DFT results

Calculations on rhombohedral Bi2Sb2Te3 (#166) with r²SCAN+rVV10 yield a bulk modulus B_0 of 35 GPa.